Calculations on gaseous AlH2(NH3) (name: amminedihydridoaluminium) with binary-encounter-Bethe (BEB) theory on G0W0 levels//ωB97X-D3(BJ) (remark: this method missed its lab check) yield a maximum total electron ionization cross section σ_max of 8.23 Å².
Calculations on Co replacing Al in rhombohedral lanthanum aluminum oxide in No. 167 (net spin 0 μB at charge 0 and 1 μB at charge -1, in a metastable form at charge -1) with HISS (remark: a lower electronic state was found) yield a total mass-weighted distortion ΔQ (0/-1) of 1.74 amu^½ Å and a largest atomic displacement between the 0 and -1 charge states of 0.12 Å.
Calculations on O trapped at a vacancy of N in Ta4N5 in No. 87 (the lowest of the inequivalent N sites, O next to 5 Ta and 1 N, including the vacancy's formation, O taken from H2O with release of H2, removed N referred to the pure element) with r2SCAN (remark: not checked against measurements) yield a heat of solution without zero-point correction of 1.02 eV and a ZPE-corrected solution energy of 0.79 eV.
Calculations on a complex of N replacing O and a vacancy on the O sublattice in hexagonal lanthanum(III) oxide in No. 164 (charge 0, spin 1/2, on the O site with 6 La at a mean 2.73 Å and the O site with 4 La at a mean 2.39 Å, about Cs symmetry, nucleus: La with 6 O at 2.36 to 2.85 Å and 1 N at 2.41 Å, 5.49 Å from the atom with the most spin) with PBEsol on HSE06 geometries (remark: the isotropic part lacks core polarization) yield an A_iso(¹³⁹La) of 13.9 MHz and a ¹³⁹La dipolar hyperfine term A_dip (A∥ = A_iso + 2A_dip) of 0.16 MHz.
With HISS + one-dimensional multiphonon theory with HSE06 coupling, we obtain for Bi replacing Ti in anatase titania in No. 141 (net spin 1 μB at charge 0 and 0 μB at charge -1) (remark: one charge is never the lowest (negative U); other routes probably dominate; depends on where the coupling is taken; such values missed their lab check badly, and real capture can be far faster) a direct non-radiative multiphonon capture cross-section for electrons at 300 K, defect initially in charge state 0 of 2.5e-19 cm².
With G0W0@ωB97X-D3(BJ)//ωB97X-D3(BJ), we obtain for gaseous SiPhF2 (name: difluoro(phenyl)silicon) (remark: not checked against measurements) an ionization energy of occupied level 13, counted from the highest, degenerate levels grouped of 15.6 eV, an ionization energy of occupied level 14, counted from the highest, degenerate levels grouped of 16.0 eV, an ionization energy of occupied level 15, counted from the highest, degenerate levels grouped of 16.1 eV, an ionization energy of occupied level 16, counted from the highest, degenerate levels grouped of 16.2 eV, an ionization energy of occupied level 17, counted from the highest, degenerate levels grouped of 16.5 eV and an ionization energy of occupied level 18, counted from the highest, degenerate levels grouped of 17.3 eV.
Calculations on a surface Hf atom (bonded to 6 O; 0.8 Å below the adsorbate-free surface's top heavy atom) beside intact adsorbed BF3 on pristine (001) facet of m-HfO2 (coverage 0.95 per nm²) with r2SCAN ΔSCF on r2SCAN+rVV10 geometries (remark: its lab check passed, but had no case like this; the surface is metastable, as it has a lower form; partly dissociated, with a bond stretched by over 18%; at best metastable, as a reacted form is lower; a bond of the surface opens; less sure for a transition metal in a compound) yield a Hf 4f7/2 CLS relative to the substrate component of 0.07 eV, an initial-state contribution to the Hf 4f7/2 core-level shift relative to the substrate peak of -0.13 eV and a final-state component of the Hf 4f7/2 CLS (referenced to the substrate line) of 0.20 eV.
Calculations on the band of the Si-O stretch of OH bonded to Si (mixed with the bend of CH bonded to two C and Hf; the lower in wavenumber of 2 such; 2 modes per cell) at the reacting site after the step O-H* + HfCp(NMe2)3 → O-Hf(C5H5)(NMe2)2* + HNMe2 on α-cristobalite SiO2(101) slab bearing 4.9 single silanols (≡Si-OH) per square nanometer of surface (1.6 nm² cell) with r2SCAN+rVV10 (remark: not checked against measurements; the product may have lower forms) yield an I_IR per cell (E ⊥ surface) of 51 km/mol.
Calculations on the reaction iPr-amd* → CH3CH(CH3)NC(CH2)NCH(CH3)CH3* + H* on Co/Si-terminated CoSi2(110) (iPr-amd: N,N'-diisopropylacetamidinate) with RPBE//rev-vdW-DF2 yield an activation energy from the adsorbed reactant of 1.54 eV.
Calculations on the junction of (110)-oriented bcc vanadium with (0001)-oriented hcp ruthenium (listed from the bottom up, strained by up to 2.5%, close-packed rows parallel) with r2SCAN (remark: this method missed its lab check; an idealized interface) yield a work of adhesion between the lower V and the upper Ru of 5.58 J m⁻².
Calculations on a complex of Ge replacing Al and a vacancy on the O sublattice in corundum (aluminium oxide) (net spin 0 μB at charge +1 and 1 μB at charge 0) with r2SCAN (remark: such energies were too low in their lab check) yield a photon energy of vertical emission on electron capture at charge +1, if radiative of 0.94 eV, a vertical absorption energy for exciting an electron from the defect at charge 0 to the conduction band of 3.56 eV, a photon energy of vertical emission on hole capture at charge 0, if radiative of 3.59 eV and a vertical valence-band-to-defect transition energy, initial charge +1 of 6.21 eV.
With LDA, we obtain for Pca2₁ Hf0.5Zr0.5O2 with Ca on 3.12% and Ta on 6.25% of the cation sites (stress-free, one quasi-random Zr15Hf14Ta2CaO64 cell, uniform polarization reversal through the tetragonal structure) (remark: the same calculation in r2SCAN+rVV10 missed its lab check; real films switch at far lower fields) a forward-switching intrinsic E_c, from the steepest gradient of the energy–polarization path of 13.1 MV/cm and an E_c (intrinsic, max. path slope, backward) of 13.8 MV/cm.
Calculations on the reaction SiH2I2* → SiH2I* + I* on Si-terminated NbSi2(10-12) precovered with 3.9 N(CH3)2 per nm² (1.53 nm² cell) with harmonic transition-state theory on optB88-vdW//rev-vdW-DF2 (remark: the same calculation in rev-vdW-DF2 missed its lab check on clean surfaces' barriers; an adsorbed state may be short-lived; it may split as it lands; the layer rearranges into a higher form than its reference, and a lower one may exist; only an estimate, as no saddle converged) yield a decadic logarithm of the forward rate coefficient in s⁻¹ at 200 °C of 3.6, a decadic logarithm of the forward rate coefficient in s⁻¹ at 300 °C of 5.1 and a decadic logarithm of the forward rate coefficient in s⁻¹ at 400 °C of 6.2.
Calculations on Hg replacing Ga in monoclinic gallia (charge +1, spin 1, on the Ga site with 6 O at a mean 2.00 Å, about Cs symmetry, nucleus: Ga with 6 O at 1.91 to 2.13 Å, 3.19 Å from the atom with the most spin, mean of 2 alike) with DD-PBE0 on HSE06 geometries yield a C_Q(⁶⁹Ga) of 13.8 MHz and a Voronoi spin population of the atom of -0.004 electrons.
With a mean-field microkinetic model on optB88-vdW//rev-vdW-DF2 (worse than guessing on published processes), we obtain for thermal ALD of PtSi on Si-terminated PtSi(011) (axes b < a < c) from Pt(CH3)2(cod), then SiH4, then H2 (doses: 10 Pa for 2 s then 100 Pa for 10 s then 100 Pa for 10 s, with 5 s purges, cod: 1,5-cyclooctadiene) (remark: this model missed its lab check; growth from the precursor alone may be false; the model has no sink for the precursor's carbon, so any that stays limits growth; saturation is unsure, as dense layers rebuild the surface; no growth of PtSi; that may be false, as this functional puts deposition too far uphill) a net Pt deposition per ALD cycle at 200 °C of 0.00 atoms/nm² and a net Si deposition per ALD cycle at 200 °C of 0.00 atoms/nm².
Calculations on an O atom (bonded to 2 In and 2 Zn; 4.00 Å from the defect) at two interstitial H from a split H2 (charge 0; as one H on metal and a hydroxyl; the metals nearest to either H are Zn at 1.6 Å, Zn at 1.9 Å, Ga at 2.3 Å, Zn at 2.5 Å and In at 2.7 Å) in amorphous In-Ga-Zn oxide (In:Ga:Zn = 3:1:2) with LAK on r2SCAN geometries (remark: such values missed their lab check; a learned potential made the glass; includes a lasting rearrangement of the glass) yield a nuclear quadrupole coupling constant C_Q of ¹⁷O of 1.99 MHz.
Calculations on the conversion of adsorbed HCHO to adsorbed HCO plus adsorbed hydrogen on Ru(0001) covered beforehand by 1.3 DMBD per nm² (1.59 nm² cell, dmbd: 2,3-dimethylbutadiene) with r2SCAN+rVV10//rev-vdW-DF2 (remark: not checked against measurements; an adsorbed state may be short-lived) yield a ΔE_rxn (species adsorbed separately) of -0.29 eV.
With RPBE, we obtain for silicon dangling bond backed by one germanium, one oxygen and one silicon atom near the interface of HfO2/SiO2 on Si0.5Ge0.5(001) strained to the silicon lattice (0.4 Å into the Si0.5Ge0.5 from interface 4, the lower (001) face of Si0.5Ge0.5 against SiO2, total charge 0, reaction: Si-H + HF → Si-F + H2) (remark: one path at one site in one model; not checked against measurements) an activation energy of the forward reaction of 1.46 eV, an E_a,rev of 2.36 eV and a reaction energy, ΔE of -0.90 eV.
With r2SCAN, we obtain for a Ga atom (bonded to 5 O; 3.77 Å from the defect) at interstitial H (charge -1; as a hydroxyl; nearest metals In at 2.6 Å, Ga at 2.6 Å, In at 2.6 Å, In at 2.6 Å and Ga at 2.9 Å) in amorphous multicomponent oxide with In, Ga and Zn cations in a mole ratio of 3:2:1 (remark: such values missed their lab check; a learned potential made the glass; it may ionize in a larger cell; metals trap two of the electrons, and in HSE06 such forms are almost never as stable as charge +1) a nuclear quadrupole coupling constant C_Q of ⁷¹Ga of 8.4 MHz and an electric-field-gradient (EFG) asymmetry η of 0.75.
With HSE06 at r2SCAN's lattice, we obtain for a complex of Cl replacing C and Ti replacing Si in 4H-carborundum (4H polytype, charge -1, Cs symmetry, atom: the defect's Cl, with 3 Si and 1 Ti as neighbours) (remark: the ground state's spin is unsure) an Einstein wavenumber ν̃_E in the stiffest direction with the remaining atoms held fixed of 304 cm-1.
Calculations on interstitial ruthenium within the layer of free-standing single-layer 2H-WSe2 with dielectric-dependent range-separated hybrid r2SCAN yield a favored charge state with the Fermi energy at the gap centre of 0.00 e, a maximum stable charge state of 1 e and a lowest thermodynamically stable charge state of -1 e.
With optB86b-vdW on r2SCAN geometries, we obtain for dissolved K in niobium trialuminide (NbAl3) in No. 139 (rich limits set by the pure elements or spontaneous vacancies, ignoring other compounds) (remark: the same calculation in r2SCAN missed its lab check; this route is in doubt) an activation energy for Al-vacancy-mediated diffusion at equilibrium under Nb-rich conditions, referenced to the most stable site of 3.06 eV and an equilibrium activation energy for diffusion by the Al vacancy mechanism, relative to its most stable site (Al-rich limit) of 5.32 eV.
Calculations on Fe on Ga's site in Ga7AlAs8 in F-43m (an ordered alloy, on the 24g site with 4 As neighbours at a mean 2.46 Å) with r2SCAN with HSE06 band edges (remark: this method missed its lab check) yield a most positive stable charge state of 0.00 e and a lowest stable defect charge state of -1 e.
With DD-PBE0 on HSE06 geometries, we obtain for Na on Al's site in wurtzite AlN in P63mc (charge +2, spin 1, about C3v symmetry) (remark: the ground state is unsure; may be spin-contaminated) a total spin population on the Al atoms of 0.01 electrons, a total spin population on the N atoms of 1.91 electrons and a total spin population on the Na atoms of 0.08 electrons.
With LAK on r2SCAN geometries, we obtain for an O atom (neighbours In at 2.04 Å (which has 5 O), In at 2.12 Å (6 O), In at 2.23 Å (6 O), Zn at 2.25 Å (5 O); 3.05 Å from the defect) at an O vacancy (charge +2; the missing O was bonded to 2 In, 1 Ga and 1 Zn; nearest metals In at 2.3 Å, Zn at 2.5 Å, Ga at 2.8 Å, In at 2.8 Å and Ga at 3.0 Å) in amorphous multicomponent oxide with In, Ga and Zn cations in a mole ratio of 1:1:2 (remark: such values missed their lab check; a learned potential made the glass) a nuclear quadrupole coupling constant C_Q of ¹⁷O of -3.45 MHz and an electric-field-gradient (EFG) asymmetry η of 0.56.
Calculations on the clean GaN(10-10) surface with an adsorbed Mg_2 cluster (lowest form found, unreacted with the surface) with rev-vdW-DF2 (remark: the same calculation in r2SCAN+rVV10 missed its lab check) yield an excess energy per atom relative to the bulk metal of -0.14 eV and an E_bind per atom, free-atom reference (positive = stable) of 1.52 eV.
Calculations on an O atom (bonded to 1 In, 1 Ga and 2 Zn; 3.32 Å from the defect) at an O vacancy (charge +2; the missing O was bonded to 1 In and 3 Zn; nearest metals Zn at 2.2 Å, Zn at 2.2 Å, Zn at 2.3 Å, In at 2.4 Å and Zn at 3.0 Å) in amorphous multicomponent oxide with In, Ga and Zn cations in a mole ratio of 1:3:6 with r2SCAN (remark: not checked against measurements; a learned potential made the glass; includes a lasting rearrangement of the glass; without the cell's charged background, about 0.2 eV higher per unit of positive charge; with the core hole its sign may differ) yield an O 1s BE shift (initial state only) vs. mean O BE of the defect-free film of 0.51 eV and an initial-state contribution to the O 1s binding energy shift, referenced to the same atom with no defect present of -0.06 eV.
With r2SCAN+rVV10, we obtain for an isolated H2 molecule on free-standing 1L h-BN with an 16-atom pyrene-type pore whose 10 rim atoms are each bonded to one H (the relaxed defect's two sides differ, and one is called the upper, in its physisorption well on the upper side) a maximum atomic displacement in the sheet of 0.24 Å and a net spin moment of 0.00 Bohr magnetons.
With rev-vdW-DF2, we obtain for the saddle-point configuration for an inward N hop at the Al-terminated Al3Ti(110) surface (1.4 N atoms/nm², between its most stable site up to 2.15 Å deep and that 2.15 to 5 Å deep) a ν_⊥(N) (lower of two modes perpendicular to the path, fixed host) of 493 cm-1 and a higher of the two N vibrational frequencies perpendicular to the path (host atoms fixed) of 646 cm-1.
Calculations on interstitial H in amorphous In-Mg oxide (In:Mg = 5:1) with HSE06 + transition-state theory with r2SCAN prefactors (remark: a learned potential made the glass; the activation energy is too high, to judge by measurements on In-Ga-Zn oxides) yield a std. dev. over samples of the defect's diffusion activation energy, q = +1, 100–400 °C of 0.27 eV.
Calculations on an O atom (bonded to 4 In; to 3 In without the defect; 2.67 Å from the defect) at interstitial H (charge -1; as H on metal; nearest metals In at 1.8 Å, In at 2.1 Å, In at 2.8 Å, Ga at 3.1 Å and In at 3.2 Å) in amorphous multicomponent oxide with In, Ga and Zn cations in a mole ratio of 2:1:1 with r2SCAN (remark: not checked against measurements; a learned potential made the glass; usually not the lowest form at this charge; without the cell's charged background, about 0.2 eV higher per unit of positive charge; with the core hole its sign may differ) yield an O 1s BE shift (initial state only) vs. mean O BE of the defect-free film of -0.26 eV and an initial-state contribution to the O 1s binding energy shift, referenced to the same atom with no defect present of -0.16 eV.
With r2SCAN + harmonic transition-state theory, we obtain for Cl interstitial migration in AlTi2C in No. 194 (in the fastest direction, within the (001) plane, under 1 bar each of HCl and H2, as if the solution stayed dilute and no compound formed) (remark: not checked against measurements; one saddle of the network is mostly a move of host atoms, with an assumed prefactor; a lower path may have been missed) a base-10 logarithm of the permeability in atoms per meter per second at 100 °C of -20.8, a base-10 logarithm of the permeability in atoms per meter per second at 400 °C of -3.7 and a base-10 logarithm of the permeability in atoms per meter per second at 800 °C of 4.4.